First-principles data

Formula & Symmetry & System & Method & Remark & Result \\
\hline
wurtzite ZnO & P63mc & F on O's site next to interstitial H, net spin 1 μB at charge +1 and 0 μB at charge 0 & r²SCAN & one charge is never the lowest (negative U); the pair isn't bound at some charges & mass-weighted atomic displacement between the relaxed +1 and 0 charge states 3.93 amu^½ Å; max. atomic displacement, +1/0 0.69 Å \\
monoclinic zirconium oxide & #14 & C incorporated on the O sublattice neighboring C incorporated on the O sublattice, charge -1, spin 1/2, on the O site with 4 Zr at a mean 2.21 Å and the O site with 3 Zr at a mean 2.09 Å, about C1 symmetry, nucleus: Zr with 6 O at 2.03 to 2.51 Å and 1 C at 2.26 Å, 2.26 Å from the atom with the most spin & PBEsol on HSE06 geometries & not checked against measurements; this charge is never the stable one & quadrupolar coupling constant of ⁹¹Zr 37.2 MHz \\
H/Si(111) (1 ML, one H on each top Si) & - & O atom (in C2H2F3O2; bonded to C, and to Si of the surface) of reacted CF3COOH (turned into C2H2F3O2 (with H from the slab, on Si)), adsorbate coverage of 0.87 per nm² & r2SCAN ΔSCF on r2SCAN+rVV10 geometries & other products may be lower & O 1s BE (vs. E$_{vac}$ of the adsorbate-free surface, one-point calibration to experiment) 536.87 eV \\
amorphous Al$_{2}$SiO$_{5}$ network & - & reaction Al-O + HBr → Al-Br + H-O of one molecule with one Al-O bond, one site picked for a low TS, d(Al–O) = 2.09 Å, CN(attacked Al) = 5 O, CN(leaving O) = 1 Si + 2 Al, angles to the bond at O = 92°, 132° & transition-state theory on r2SCAN+rVV10 & not checked against measurements; a learned potential made the glass; the search is unsure in glasses with a metal; no tunnelling or back reaction & log₁₀ k (k in s⁻¹, from the reactant complex, 400 °C) 6.9; log10 of the reaction rate per bond in s⁻¹ at 400 °C, in equilibrium with the gas at 1 bar 3.8; log₁₀ k (k in s⁻¹, from the reactant complex, 900 °C) 9.2; log10 of the reaction rate per bond in s⁻¹ at 900 °C, in equilibrium with the gas at 1 bar 4.4 \\
magnesia (MgO) & #225 & Re incorporated on the Mg sublattice, most stable configuration of each charge state & HSE06 & the supercell may bias an open shell's anisotropy; not checked against measurements & thermodynamic transition level ε(+2/+1) relative to the valence band maximum at a hydrostatic volumetric strain of -1.5% 3.595 eV; thermodynamic transition level ε(+2/+1) relative to the valence band maximum at a hydrostatic volumetric strain of +1.5% 3.672 eV; defect level (+2/+1) above E$_{v}$ with -2% biaxial strain in the (001) plane, in the energetically preferred orientation 3.510 eV; defect level (+2/+1) above E$_{v}$ with +2% biaxial strain in the (001) plane, in the energetically preferred orientation 3.655 eV; thermodynamic transition level (+2/+1) relative to the valence band maximum, uniaxial stress along [110] giving -1% strain, energetically preferred orientation 3.581 eV; thermodynamic transition level (+2/+1) relative to the valence band maximum, uniaxial stress along [110] giving +1% strain, energetically preferred orientation 3.595 eV \\
SiH$_{3}$SiHSiH$_{3}$ adsorbed on Si-terminated IrSi(011) (b < a < c) precovered with 5.1 F nm⁻² & - & supercell area of 1.57 nm² & RPBE//rev-vdW-DF2 & the same calculation in rev-vdW-DF2 missed its lab check on clean surfaces; a bond is so stretched that an adsorbate may be little more than its pieces; an adsorbed state may be short-lived; an adsorbate has partly split & adsorption energy penalty vs. the clean surface (positive = weaker binding) 0.49 eV \\
bare a-HfO$_{2}$ & - & O atom (in C2H5O; bonded to C, and to Hf of the surface; accepting an H bond from O) of reacted EtOH (split into C2H5O (on Hf) and H (on O)), adsorbate coverage of 0.84 per nm² & r2SCAN ΔSCF on r2SCAN+rVV10 geometries & its lab check passed, but had no case like this; one small patch, and a learned potential made the glass; other products may be lower & O 1s BE (vs. E$_{vac}$ of the adsorbate-free surface, one-point calibration to experiment) 536.39 eV; O 1s binding energy shift relative to the substrate peak 0.79 eV; initial-state contribution to the O 1s core-level shift relative to the substrate peak 0.08 eV; O 1s core-level shift from the substrate line (final-state part only) 0.71 eV \\
Pca2₁ Hf$_{0.5}$Zr$_{0.5}$O$_{2}$ with 3.12% Sr on cation sites, compensated by vacancies on 1.56% of O sites & - & (111) film with ε$_{xx}$ = ε$_{yy}$ = -2% in the film plane, one Zr$_{16}$Hf$_{15}$SrO$_{63}$ SQS supercell, homogeneous reversal, former spacer layers carrying the polarization afterwards and former polar layers acting as spacers & r2SCAN+rVV10 & - & volume per cation site at the transition state 33.56 Å³; calculated bandgap (at the transition state) 4.20 eV \\
β-Si3N4(0001) with 6.0 NH2 and 6.0 NH per nm² & - & band of the rock of CH3 bonded to N (the higher in wavenumber of 2 such; 3 modes per cell) at the reacting site after the step N-H* + Hf(NMe2)4 → N-Hf(NMe2)3* + HNMe2, 1.5 nm² cell & r2SCAN+rVV10 & such values missed their lab check in r2SCAN+rVV10; the product may have lower forms & harmonic frequency ω of the band's lowest-frequency mode 1251 cm-1; harmonic wave number of the uppermost mode in the band 1267 cm-1; harmonic vibrational frequency for an electric field normal to the surface 1265 cm-1; harmonic wavenumber ν̃ probed by an in-plane electric field 1258 cm-1 \\
surface-hydroxylated α-Al$_{2}$O$_{3}$(0001) with bridge-bonded OH at an areal density of 15.3 nm⁻² & - & band of the O-H stretch of hydrogen-bonded OH bonded to two Al (the lower in wavenumber of 2 such; one mode per cell) at the reacting site after the step O-H* + O-HfCl3* → (O)2HfCl2* + HCl (earlier: HfCl4 binds at O-H and loses Cl as HCl), 1.4 nm² surface cell & rev-vdW-DF2 & not checked against measurements; the product may have lower forms & IR band intensity per simulation cell (electric field along the surface normal) 98 km/mol \\
a-GaZnO (Ga:Zn = 2:1) & - & Ga atom (neighbours O at 1.83, 1.87 and 1.89 Å; nearest metal Zn at 2.75 Å; 1.82 Å from the defect) with the most spin in its sphere at an O vacancy (charge +1; the missing O was bonded to 2 Ga and 1 Zn; nearest metals Ga at 1.8 Å, Zn at 1.9 Å, Ga at 2.2 Å, Ga at 2.7 Å and Zn at 3.3 Å) & LAK on r2SCAN geometries & a learned potential made the glass; this form is never the stable one in HSE06 & integrated s spin density within the atom's PAW sphere 0.117 electrons; atomic p spin population (PAW sphere) 0.116 electrons; d contribution to the atomic spin moment inside the PAW sphere 0.008 electrons \\
interstitially incorporated O close to where the HfO$_{2}$/SiO$_{2}$ stack meets a strained Si$_{0.5}$Ge$_{0.5}$(001) layer pseudomorphic to Si & - & d = 0.1 Å from interface 1 (upper Si$_{0.5}$Ge$_{0.5}$(001)/a-SiO$_{2}$ interface) into amorphous SiO$_{2}$, q = 0: 2 Si neighbours, q = -2: 2 Si neighbours & HSE06 & one site in one model; the defect moves or rebonds away from this site & net spin moment of the cell at charge -2 0.00 μB; shortest bond distance from the O atom, to a neighbouring Si, charge state -2 1.629 Å; net atomic charge on the O atom from IAO population analysis, charge state -2 -0.90 e \\
NH$_{3}$* + F* → NH$_{2}$* + HF* step on Ni/Si-terminated NiSi(010) in the b < a < c axis setting & - & - & harmonic transition-state theory on rev-vdW-DF2 & this method missed its lab check on barriers & 200 °C forward rate constant per site at unit coverages, log10(k/s⁻¹) -1.8; 300 °C forward rate constant per site at unit coverages, log10(k/s⁻¹) 1.1; 400 °C forward rate constant per site at unit coverages, log10(k/s⁻¹) 3.3; 300 °C reverse rate constant per site at unit coverages, log10(k/s⁻¹) 12.5 \\
Ga vacancy near the interface of Al$_{2}$O$_{3}$ on In$_{0.5}$Ga$_{0.5}$As(001) with As surface termination & - & 5.4 Å into the In0.5Ga0.5As from interface 1, the upper As-terminated (001) face of In0.5Ga0.5As against Al2O3, at a site bonded to 4 As, Fermi level at the VBM of In0.5Ga0.5As, against α-Ga & HISS & one site in one model; the defect moves or rebonds away from this site; not converged with the cell's size; a hybrid's energy for a metal is a doubtful reference; not checked against measurements & E$_{f}$ (q = 0) 3.60 eV \\
near-interface V_Ge in a SiO$_{2}$/Si$_{0.75}$Ge$_{0.25}$(110) stack (Si$_{0.75}$Ge$_{0.25}$ strained to the Si lattice) & - & Si$_{0.75}$Ge$_{0.25}$ side of interface 1, d = 4.8 Å, NN = 1 Ge + 3 Si & r²SCAN & one site in one model; one charge is only metastable; the defect moves or rebonds away from this site; its rebonding leaves an atom further out short of a bond; not converged with the cell's size; the same calculation in HSE06 missed its lab check & trap energy E$_{T}$ − E$_{V}$ for the -2/-3 transition, with respect to the Si$_{0.75}$Ge$_{0.25}$ valence band 0.81 eV; trap energy E$_{T}$ − E$_{V}$ for the -3/-4 transition, with respect to the Si$_{0.75}$Ge$_{0.25}$ valence band 0.95 eV \\
SiO$_{2}$/4H-SiC(1-100) & - & C atom (bonded to 1 H at 1.10 Å and 3 Si at 1.86 to 1.87 Å; bonded to the added H; 1.1 Å into the 4H-SiC from the interface) at interstitial H (charge 0; spin moment 1 μB; 0.1 Å into the 4H-SiC from the interface) in a stack & PBEsol ΔSCF on HSE06 geometries & atoms' shifts narrowly missed their lab check; one small model of the interface & ΔE$_{B}$^initial(C 1s) vs. the same atom without the defect -0.42 eV; final-state contribution to the C 1s core-level shift relative to the same atom without the defect 0.27 eV \\